First-principles data

compound, space group, case, theory, remark, CBM depth below vacuum [eV]
CaCl2Cs2I2 (100) surface, I4/mmm, d_slab = 8.1 Å, HSE06, -, 1.4
CsHS (cesium hydrosulfide), I4/m, "(101) surface plane, d_slab = 6.0 Å", PBEsol, -, 1.2
CsAsH2, Cm, "(010) surface, 5.9 Å film", WC, -, 1.0
Cs2IrOCl5, Cmcm, "(001) surface, 4.3 Å film", PBEsol, -, 5.2
ZnMoO4 (zinc molybdate), -, "lithium on the zinc site (LiZn) in a sheet, on 1 of 6 sublattice sites", HISS, doubtful, 8.7
Ca3Se4Sn (110) surface, P4/mmm, d_slab = 5.9 Å, HSE06, -, 2.3
CeS2, P4/nmm, "(100) surface, 8.0 Å film", BEEF-vdW, -, 6.4
AgCrFO3, C2/m, "sheet, 1-layer slab", LDA, -, 5.5
Sr2SnS3, C2/c, "(001) surface, 11.9 Å film", r2SCAN+rVV10, -, 1.5
trirutile O6Ta2V (100) surface, -, d_slab = 7.1 Å, r2SCAN, not the ground state, 4.6
Se4TeV, C2/m, "sheet, 2-layer", HSE06+D3(BJ), doubtful, 5.5
Ga2Al2NP3, R3m, "(11-20) surface, 5.5 Å film", mBEEF, -, 4.7
HfMg3N6Ti2 (010) surface, C2/m, d_slab = 13.8 Å, PBEsol, -, 3.8
Cl4Cu2KLi (100) surface, I222, d_slab = 12.7 Å, r2SCAN, -, 3.0
Pb3S2Se (001) surface, Immm, d_slab = 12.7 Å, SG4, -, 3.3
CsAuC2, P4/mmm, "(110) surface, 6.7 Å film", HSE06, -, 2.1